LuMnB2 (Pnma) by r2SCAN → max. atomic moment 2.40 Bohr magnetons, abs((N_↑ − N_↓)/(N_↑ + N_↓)) at EF 0.0 %
YPb (I4_1/amd) by r2SCAN → mean atomic volume 28.3 Å³/atom
Tl8Bi2O7 (P2) by r2SCAN → ΔHf -0.80 eV/atom
MnV2O5 (Cmcm) by PBE → ΔHf -2.12 eV/atom
Sr2BiScO6 (P2_1/c) by HSE06 → theoretical Eg (direct) 3.79 eV
Sc2BCl (R-3m) by r2SCAN+rVV10 → net magnetization 0.00 μB/atom
Ag2MnF6 (P4_2/mnm) by PBE → ΔHf -1.81 eV/atom
Ag2YTe2I (R3m) by r2SCAN → mean atomic volume 33.0 Å³/atom
NbVOF5 (P1) by r2SCAN+U (remark: the magnetic order is undecided) → max. atomic moment 2.11 Bohr magnetons, magnetic polarization J 0.33 T, energy advantage of parallel spin alignment over the best alternative arrangement 0.0 meV per magnetic atom
SrCaZnN2 (I4mm) by r2SCAN → theoretical Eg (direct) 1.20 eV
PmRh4Bi (F-43m) by r2SCAN (remark: 4f moments left out) → net magnetization 0.00 μB/atom
Co5Se4I2 (P-4m2), transition: Néel by r2SCAN+rVV10 fit to orders, Monte Carlo → Néel temperature TN from a fit to the energies of magnetic orderings 232 K
RbKCoO3 (Ama2), transition: Néel by r2SCAN+U fit to orders → mean-field T_N from exchange constants fitted to magnetic orderings 1241 K, Weiss temperature θ from a fit to spin-configuration energies -1285 K, width of the magnon spectrum from mapping the energies of magnetic orders onto a spin model 126 meV, magnon velocity from energy mapping 55.4 km/s
Ba2Sr(PO4)2 (R3m) by HSE06 → theoretical Eg 7.31 eV
silver bismuth sulfide (AgBiS2) (P-31m) by r2SCAN+D4 → net magnetization 0.00 μB/atom
Cu3MnO4 (Pmma) by r2SCAN → theoretical Eg (direct) 0.79 eV